First-principles data

| Compound | System | Functional | Remark | ETS relative to the isolated neutral site and a free H atom [eV] |
|---|---|---|---|---|
| a regular Si-O bond near the interface of HfO2/nitrided SiO2 on Si(001) | 1.4 Å into the amorphous SiO2 from interface 2, the first interface of SiO2 with HfO2, total charge 0, reaction: among the atoms of Si-O + a free H atom, a step that breaks Hf-O and Hf-O and forms Hf-O, Hf-O, Hf-O and O-H | LC-ωPBE | one path at one site in one model; a more direct path may be much lower; the path may cross electronic states; may include a change elsewhere in the stack; not checked against measurements | 1.32 |